DFT results

GaSrSb in No. 62; vdW-DF2; density of states within about 0.4 eV of the Fermi level: 0.160 states/eV per atom
Sc4ZnSeS2 in P2/m; r²SCAN; density of states within about 0.4 eV of the Fermi level: 0.461 states/eV per atom
NbO in No. 221, Li incorporated on the Nb sublattice (Li_Nb), 16.7% Li; HSE06; density of states within about 0.4 eV of the Fermi level: 0.305 states/eV per atom
CdZnPt8Mg6 in No. 65; HLE17; density of states within about 0.4 eV of the Fermi level: 0.234 states/eV per atom
Bi2O2Te in No. 139, Gd incorporated on the Bi sublattice (Gd_Bi), 1 in 10; HSE06; density of states within about 0.4 eV of the Fermi level: 0.011 states/eV per atom; net spin moment of the cell: 7 μB; largest spin moment on one atom: 6.950 μB
Mo5W7 in No. 65; HISS; density of states within about 0.4 eV of the Fermi level: 0.344 states/eV per atom
NbHf3C2Si2 in No. 156; optB88-vdW; density of states within about 0.4 eV of the Fermi level: 0.414 states/eV per atom
Rh4FeSi2 in No. 166, Zn incorporated on the Fe sublattice (Zn_Fe), 1 in 4; LDA; density of states within about 0.4 eV of the Fermi level: 0.563 states/eV per atom; spin polarisation near the Fermi level: -36.87 %; net spin moment of the cell: 12 μB; largest spin moment on one atom: 3.064 μB
MgPtPdGe in F-43m; rSCAN; density of states within about 0.4 eV of the Fermi level: 0.429 states/eV per atom
Rh2FeS4 in No. 141; r²SCAN; density of states within about 0.4 eV of the Fermi level: 0.607 states/eV per atom
RuCd6 in Fm-3m; r2SCAN+SOC; density of states within about 0.4 eV of the Fermi level: 0.410 states/eV per atom
Mg2AgAuO4 in Cmmm; WC; density of states within about 0.4 eV of the Fermi level: 0.292 states/eV per atom
ZnRu6Si5 in No. 12, neutral Zn-on-Si antisite defect (Zn_Si) (site 2 of 3), 24-atom cell; HSEsol; density of states within about 0.4 eV of the Fermi level: 0.273 states/eV per atom
Al6CuAg in No. 225, Co incorporated on the Cu sublattice (Co_Cu), 1 in 4; r²SCAN; density of states within about 0.4 eV of the Fermi level: 0.394 states/eV per atom
FeZr6Si2 in No. 157, In incorporated on the Si sublattice (In_Si), 1 in 6; PBEsol; density of states within about 0.4 eV of the Fermi level: 1.032 states/eV per atom
In2Sb2SeTe5 in No. 8, neutral Te-on-In antisite defect (Te_In) (6-fold site), 30-atom cell; HSE06+D3(BJ); density of states within about 0.4 eV of the Fermi level: 0.221 states/eV per atom
NbTaVC3 in No. 156, Hf incorporated on the vanadium sublattice (Hf_V) (site 1 of 2), 25% Hf; PBEsol; density of states within about 0.4 eV of the Fermi level: 0.378 states/eV per atom
Pd6Sc3LuY2 in No. 71; LDA; density of states within about 0.4 eV of the Fermi level: 0.692 states/eV per atom
In3Y10Te3 in No. 189, Se incorporated on the Te sublattice (Se_Te), 1 in 6; LDA; density of states within about 0.4 eV of the Fermi level: 0.824 states/eV per atom
Sc4GeAsTe2 in No. 10, Sn incorporated on the As sublattice (Sn_As), 1 in 4; r²SCAN; density of states within about 0.4 eV of the Fermi level: 0.304 states/eV per atom
AgPd4Ca2Sb3 in No. 115, In incorporated on the Pd sublattice (In_Pd) (site 1 of 3), 12.5% In; PBEsol; density of states within about 0.4 eV of the Fermi level: 0.426 states/eV per atom
Au4In5Sn3 in I-42m; BEEF-vdW; density of states within about 0.4 eV of the Fermi level: 0.344 states/eV per atom
Sc3ZrCo8 in R3m, neutral Co vacancy (site 2 of 4), 36-atom cell; AM05 (remark: doubtful: the cells may be in different spin or electronic states, so their differences needn't come from the stated change); density of states within about 0.4 eV of the Fermi level: 1.301 states/eV per atom
Hf3FeCo8 in R3m, neutral Hf vacancy (next to 12 Co, 1 Fe and 3 Hf), 36-atom cell; r²SCAN; density of states within about 0.4 eV of the Fermi level: 0.876 states/eV per atom; spin polarisation near the Fermi level: -51.91 %; net spin moment of the cell: 40.56 μB; largest spin moment on one atom: 3.205 μB
MoNbTi6C4 in No. 160; SCAN+rVV10; density of states within about 0.4 eV of the Fermi level: 0.693 states/eV per atom
Si2CGe in No. 8, neutral Ge-on-Si antisite defect (Ge_Si) (site 8 of 8), 48-atom cell; HSE12s; density of states within about 0.4 eV of the Fermi level: 0.122 states/eV per atom
Zr3CoNi2Al3 in P-62m; PBEsol; density of states within about 0.4 eV of the Fermi level: 0.711 states/eV per atom; shear modulus (Hill average): 53.35 GPa; Young's modulus (Hill average): 143.1 GPa; elastic constant C11: 224.7 GPa; elastic constant C12: 88.98 GPa; elastic constant C13: 139.6 GPa
Ir2AuTe4 in Fd-3m; PBEsol; density of states within about 0.4 eV of the Fermi level: 0.374 states/eV per atom
Ni4TiHf2Si4 in No. 71, neutral vacancy on the Si sublattice (V_Si) (next to 2 Hf, 6 Ni and 1 Ti), 33-atom cell; OFR2; density of states within about 0.4 eV of the Fermi level: 0.486 states/eV per atom
D019 Ir3Mo, Ag incorporated on the Ir sublattice (Ag_Ir), 1 in 18; HSE06; density of states within about 0.4 eV of the Fermi level: 0.486 states/eV per atom
L12-ordered CuAu3; MS-B86bl; density of states within about 0.4 eV of the Fermi level: 0.267 states/eV per atom
Fe7Pt3Ni2 in P2/m; HISS (remark: doubtful: the cells may be in different spin or electronic states, so their differences needn't come from the stated change); density of states within about 0.4 eV of the Fermi level: 0.299 states/eV per atom; spin polarisation near the Fermi level: -52.49 %; largest spin moment on one atom: 3.417 μB